Computed values

Crystal  Space group  Case  Method  Result
anatase TiO$_{2}$  -  ε$_{biax}$ = +3% in the (100) plane  PET-OMAD-S (machine-learned potential)  energy relative to the unstrained cell 16.55 meV/atom; mean in-plane stress, positive in tension 7.243 GPa
SnSi3Ge4  Cm  +0.8% biaxial strain in the (001) plane  GGA-PBE  energy relative to the unstrained cell 1.324 meV/atom; mean in-plane stress, positive in tension 1.191 GPa
InSe  -  sheet, +0.5% biaxial strain in its plane  CHGNet 0.3.0 (machine-learned potential)  energy relative to the unstrained cell 0.173 meV/atom; mean in-plane stress, positive in tension 0.148 N/m
La$_{4}$Y$_{2}$O$_{9}$  #12  ε$_{biax}$ = +2% in the (001) plane  GGA-PBE  energy relative to the unstrained cell 2.822 meV/atom; mean in-plane stress, positive in tension 1.424 GPa